Calculated properties

Calculations on SiH3(NSi2H6) adsorbed on OH-terminated amorphous SiO$_{2}$ (4.1 OH nm⁻²) (1.45 nm² surface unit cell) with transition-state theory on r²SCAN+rVV10 (remark: not checked against measurements; one patch of a glass that a learned potential made; the slab has a lower form) yield a k$_{B}$ T² d ln k$_{des}$/dT for molecular desorption at 250 °C of 0.57 eV, a log10 of the pre-exponential for desorption of the adsorbed molecule without reaction, in s⁻¹, at 250 °C of 17.4, a log10(k$_{des}$/s⁻¹) for molecular desorption at 150 °C of 10.5, a log10(k$_{des}$/s⁻¹) for molecular desorption at 250 °C of 11.8 and a log10(k$_{des}$/s⁻¹) for molecular desorption at 350 °C of 12.7.